Simulation summary

Formula & Space group & Functional & Position of the reflectivity dip [nm] & Reflectivity at the bottom of the spectral dip [%] \\
\hline
Ti$_{6}$BAs$_{2}$ & P$\bar{6}$2m & DFT (r2SCAN) & 460 & 41 \\
Sn$_{2}$CuAgS$_{4}$ & Fmm2 & DFT (r2SCAN) & 430 & 23 \\
Al$_{3}$AuSr & I4mm & DFT (r2SCAN) & 480 & 52 \\
Zr$_{2}$PTe & R3m & DFT (r2SCAN) & 480 & 36 \\
Sr2Zn4GaAl3 & P-4m2 & DFT (r2SCAN) & 430 & 52 \\
Mn$_{2}$SrSi$_{2}$ & I4/mmm & DFT (r2SCAN) & 410 & 42 \\
Ba8PdPt3 & R-3m & r²SCAN+rVV10 & 420 & 17 \\
RuNi$_{2}$Sc$_{5}$ & I4/mcm & DFT (r2SCAN) & 530 & 51 \\
PtNi$_{3}$La$_{2}$Sb$_{4}$ & P$\bar{4}$m2 & DFT (r2SCAN) & 390 & 41 \\
ZnNi$_{2}$FeC & P4/mmm & DFT (r2SCAN) & 500 & 39 \\
Ir$_{3}$TiB$_{4}$ & P6$_{3}$/m & DFT (r2SCAN) & 460 & 47 \\
IrCa$_{2}$Si$_{3}$ & Fmmm & DFT (r2SCAN) & 480 & 35 \\
In$_{2}$NiSc & Cmcm & DFT (r2SCAN) & 480 & 46 \\
Sn$_{3}$Sr$_{2}$ & P4/mbm & DFT (r2SCAN) & 440 & 40 \\
Y2MgPt2 & P4/mbm & DFT (r2SCAN) & 460 & 43 \\
Zr2CoRu & Fm-3m & DFT (r2SCAN) & 720 & 46 \\
Ru$_{6}$TiSc$_{5}$ & Cmmm & DFT (r2SCAN) & 720 & 32 \\
Ir$_{2}$B & P6$_{3}$/mmc & DFT (r2SCAN) & 660 & 54 \\
La$_{4}$Te$_{3}$ & I$\bar{4}$3d & r²SCAN+rVV10 & 400 & 18 \\
C15 Ir$_{2}$Ho & - & DFT (r2SCAN) & 520 & 62 \\
Sr4Pt3Ge & Pmm2 & DFT (r2SCAN) & 410 & 37 \\
ZnY$_{2}$ & I4/mmm & DFT (r2SCAN) & 580 & 46 \\
PdAsS & P2$_{1}$3 & DFT (r2SCAN) & 540 & 36 \\
ZnAu$_{6}$Ba$_{2}$Si & Fm$\bar{3}$m & DFT (r2SCAN) & 550 & 27 \\